Computed values

At the PET-MAD-S 1.6 (machine-learned potential) level, Li₂RaGeSe₄ (I4̄2m) (biaxial ε∥ = +1.6%, (001) plane) shows a volume per atom of 28 Å³/atom.

According to PET-MAD-S 1.6 (machine-learned potential), BeCN2 (I-42d) has a volume per atom of 9 Å³/atom.

According to DFT (r2SCAN), Tl₂PdHgCl₆ (C2/m) has a volume per atom of 29 Å³/atom.

According to PET-MAD-S 1.6 (machine-learned potential), Zr₂MoPd (P4/mmm) has a volume per atom of 19 Å³/atom.